- CH3CHCCCH2* ⟶ CH3CCCCH2* + H* dissociation on the mixed Ru/Si-terminated (110) facet of RuSi (CsCl type): rev-vdW-DF2 (remark: this method missed its lab check) barrier height from the adsorbed reactant to the transition state 1.13 eV, transition-state level on the energy profile, with the gas-phase reactant as zero -1.34 eV
- reaction Rh(MeCp)(chd)* → Rh(MeCp)* + chd* on Rh(211), chd: 1,3-cyclohexadiene: optB88-vdW//rev-vdW-DF2 (remark: the same calculation in rev-vdW-DF2 missed its lab check; DFT didn't follow the whole path) barrier height from the adsorbed reactant to the transition state 0.06 eV, transition-state level on the energy profile, with the gas-phase reactant as zero -3.01 eV
- ligand dissociation Zn(C2H5)(acac)* → acac* + Zn(C2H5)* on the (111) facet of Ir, acac: acetylacetonate: rev-vdW-DF2 (remark: this method missed its lab check) barrier height from the adsorbed reactant to the transition state 0.57 eV, transition-state level on the energy profile, with the gas-phase reactant as zero -1.99 eV
- CH2C(C)CH2* → CH2C(C)CH* + H* on Ru(10-15): r2SCAN+rVV10//rev-vdW-DF2 (remark: the same calculation in rev-vdW-DF2 missed its lab check) barrier height from the adsorbed reactant to the transition state 1.24 eV
- the reaction Al(CH3)2Cl* → Al(CH3)Cl* + CH3* on Al-terminated θ-CuAl2(001) precovered with 15.7 Al per nm², 1.46 nm² cell: r2SCAN+rVV10//rev-vdW-DF2 (remark: the same calculation in rev-vdW-DF2 missed its lab check on clean surfaces' barriers) barrier height from the adsorbed reactant to the transition state 0.14 eV, transition-state level on the energy profile, with the gas-phase reactant as zero -1.20 eV, TS energy shift, covered minus clean surface, gas-referenced -0.06 eV
- reaction MoHCp(CO)2* → MoHCp(CO)* + CO* on Mo(110): RPBE//rev-vdW-DF2 barrier height from the adsorbed reactant to the transition state 0.41 eV
- dissociation step MoO(NH)Cl(ad) → MoOCl(ad) + NH(ad) on β-Mo2N(001) with mixed Mo/N termination: rev-vdW-DF2 (remark: this method missed its lab check) barrier height from the adsorbed reactant to the transition state 0.88 eV
- scission of surface-bound Al(CH2CHCH2)Cl2 into surface-bound AlCl2 and CH2CHCH2 on the Al/Co termination of CoAl(110): rev-vdW-DF2 (remark: this method missed its lab check; the saddle has no imaginary mode on a rigid slab) barrier height from the adsorbed reactant to the transition state 0.00 eV, transition-state level on the energy profile, with the gas-phase reactant as zero -2.99 eV
- dissociation of adsorbed HBr into adsorbed Br and H on Si-terminated tetragonal MoSi2(112): RPBE//rev-vdW-DF2 barrier height from the adsorbed reactant to the transition state 0.09 eV, transition-state level on the energy profile, with the gas-phase reactant as zero 0.11 eV
- reaction Ti(N(CH3)2)2(C2H5)Cl* → Ti(N(CH3)2)2Cl* + C2H5* on Al-terminated γ-TiAl(110): RPBE//rev-vdW-DF2 (remark: may include the slab's own magnetism) barrier height from the adsorbed reactant to the transition state 0.40 eV
- reaction CN* → C* + N* on Si-terminated C49-TiSi2(021) (axes a < c < b): optB88-vdW//rev-vdW-DF2 (remark: the same calculation in rev-vdW-DF2 missed its lab check) barrier height from the adsorbed reactant to the transition state 0.62 eV
- SiI2CH2CHCH2(a) → SiICH2CHCH2(a) + I(a) on NiSi(111)-Ni/Si: r2SCAN+rVV10//rev-vdW-DF2 (remark: the same calculation in rev-vdW-DF2 missed its lab check) barrier height from the adsorbed reactant to the transition state 0.12 eV
- the reaction CH3NH* → CH2NH* + H* on Co/Si-terminated CoSi(100): optB88-vdW//rev-vdW-DF2 (remark: the same calculation in rev-vdW-DF2 missed its lab check) barrier height from the adsorbed reactant to the transition state 0.97 eV
- surface reaction SiCl2F* → SiClF* + Cl* on the Si-terminated PtSi(011) surface (axes b < a < c): RPBE//rev-vdW-DF2 barrier height from the adsorbed reactant to the transition state 0.63 eV
- dissociation of adsorbed Ti(NH3) into adsorbed Ti and adsorbed NH3 on the mixed N/Ti-terminated TiN(100) surface: RPBE//rev-vdW-DF2 barrier height from the adsorbed reactant to the transition state 0.68 eV
- reaction Al(CH3CH(CH2)CH3)2(CH3CH(CH3)O)* → Al(CH3CH(CH2)CH3)2* + CH3CH(CH3)O* on Al-terminated Al3Ti(110): rev-vdW-DF2 (remark: this method missed its lab check) barrier height from the adsorbed reactant to the transition state 0.67 eV, transition-state level on the energy profile, with the gas-phase reactant as zero -1.32 eV
- elementary step AlH2(N(CH3)2)* → AlH(N(CH3)2)* + H* over the W(110) slab: RPBE//rev-vdW-DF2 barrier height from the adsorbed reactant to the transition state 0.05 eV, transition-state level on the energy profile, with the gas-phase reactant as zero -2.21 eV
- reaction Zn(iPr-amd)* → Zn* + iPr-amd* on Co(0001), iPr-amd: N,N'-diisopropylacetamidinate: rev-vdW-DF2 (remark: this method missed its lab check) barrier height from the adsorbed reactant to the transition state 0.37 eV
- breakup of surface-bound SiH2 into an adsorbed SiH fragment and one hydrogen adatom on the scandium/silicon-terminated (010) face of ScSi (c the shortest axis, b the longest): rev-vdW-DF2 (remark: this method missed its lab check; the program warned about an electronic state; the barrier may be too low, as DFT didn't follow the whole path) barrier height from the adsorbed reactant to the transition state 0.20 eV
- scission of SiH2Cl* into SiHCl* and H* on the (100) face of the δ phase of Ni2Si terminated by Ni (axes b < a < c): RPBE//rev-vdW-DF2 barrier height from the adsorbed reactant to the transition state 0.28 eV
- surface reaction cyclo[CH(SiI3)CHCHCHCH]* → (C5H5)* + SiI3* over the Si-terminated (111) plane of NiSi2: RPBE//rev-vdW-DF2 (remark: a lower path, on which other bonds change too, may exist) barrier height from the adsorbed reactant to the transition state 1.33 eV, transition-state level on the energy profile, with the gas-phase reactant as zero 1.21 eV
- CH3Cl* → CH3* + Cl* on Ni(111): RPBE//rev-vdW-DF2 (remark: the reactant is unbound in this method, so this means little) barrier height from the adsorbed reactant to the transition state 0.63 eV
- SiBrCl* → SiCl* + Br* on Si-terminated HfSi(210) (b < c < a): rev-vdW-DF2 (remark: this method missed its lab check) barrier height from the adsorbed reactant to the transition state 0.10 eV
- Al(CH3)ClI(a) → Al(CH3)I(a) + Cl(a) on Al3Sc(111)-Al/Sc: optB88-vdW//rev-vdW-DF2 (remark: the same calculation in rev-vdW-DF2 missed its lab check) barrier height from the adsorbed reactant to the transition state 0.30 eV, transition-state level on the energy profile, with the gas-phase reactant as zero -1.80 eV